DFT (r2SCAN) run on orthorhombic MnV2Ti (Immm, No. 71), (100) facet, 8.8 Å thick (remark: doubtful) finished: magnetic moment = 0.58 μB/atom
DFT-LDA run on tetragonal VBa2O4 (I4/mmm, No. 139), (001) facet, 6.6 Å thick finished: magnetic moment = 0.10 μB/atom
DFT-LDA run on Pu2Rh2In (P4/mbm), (100) surface, 7.4 Å film finished: magnetic moment = 2.02 μB/atom
v2-sregTM run on monoclinic TaTiO4 (P2/c, No. 13), (001) facet, 10.0 Å thick finished: magnetic moment = 0.17 μB/atom
hybrid DFT (HSE06) run on tetragonal MnAl (manganese aluminum) (P4/mmm, No. 123), (101) facet, 12.8 Å thick finished: magnetic moment = 1.72 μB/atom
v2-sregTM run on hexagonal Sn2V (P6_422, No. 181) finished: magnetic moment = 0.30 μB/atom
DFT (r2SCAN) run on tetragonal TaHfVO6 (P4_2nm, No. 102) finished: magnetic moment = 0.22 μB/atom
DFT (PBEsol) run on tetragonal Ni2Pt (I4_1/amd, No. 141), (001) facet, 16.5 Å thick finished: magnetic moment = 0.60 μB/atom
PBEsol+SOC run on monoclinic CuCo6 (C2/m, No. 12), (001) facet, 7.3 Å thick finished: magnetic moment = 1.46 μB/atom
HSE12s run on trigonal CrTl2NaCl6 (P-3m1, No. 164), (10-10) facet, 11.9 Å thick finished: magnetic moment = 0.30 μB/atom
r2SCAN+rVV10 run on CaCo2B2N (I4/mmm), (100) surface, 5.1 Å film finished: magnetic moment = 0.35 μB/atom
DFT (PBEsol) run on orthorhombic Ni5Si (Cmmm, No. 65) finished: magnetic moment = 0.09 μB/atom
DFT (PBEsol) run on tetragonal IrMnBaAs2 (I-4m2, No. 119), (100) facet, 3.9 Å thick (remark: not the ground state) finished: magnetic moment = 0.73 μB/atom
hybrid DFT (HSE06) run on Ga2V2O7 (C2/m), (110) surface, 14.6 Å film finished: magnetic moment = 0.18 μB/atom
hybrid DFT (HSE06) run on cubic NiCo3Ir4Zr4Hf4 (P-43m, No. 215) (remark: not the ground state) finished: magnetic moment = 0.38 μB/atom
r2SCAN+rVV10 run on monoclinic CrSc2F8 (C2/m, No. 12) finished: magnetic moment = 0.36 μB/atom
hybrid DFT (HSE06) run on VTl2AgCl6, (10-10) surface slab, ~12 Å thick, indexed on the ordered crystal's axes, outermost Cl replaced by Br finished: magnetic moment = 0.20 μB/atom
DFT (PBEsol) run on tetragonal Co3ZrSc2 (P4/mmm, No. 123) finished: magnetic moment = 0.19 μB/atom
BLYP run on tetragonal Ti2TaO6 (P4_2/mnm, No. 136), (001) facet, 17.9 Å thick finished: magnetic moment = 0.00 μB/atom
DFT (r2SCAN) run on Heusler AlCo2Nb (Fm-3m, No. 225), (110) facet, 8.3 Å thick finished: magnetic moment = 0.31 μB/atom
PBEsol+SOC run on tetragonal Fe4Mo (I4/mmm, No. 139) finished: magnetic moment = 1.73 μB/atom
BEEF-vdW run on tetragonal AlCu2Co2 (I4/mmm, No. 139), (101) facet, 8.2 Å thick finished: magnetic moment = 0.41 μB/atom
AM05 run on monoclinic AgCuLi3O4 (Cm, No. 8) finished: magnetic moment = 0.00 μB/atom
LDA (VWN) run on Tm (thulium), (001) surface slab, approximately 8 Å thick, with La on the outermost Tm sites (remark: doubtful) finished: magnetic moment = 0.47 μB/atom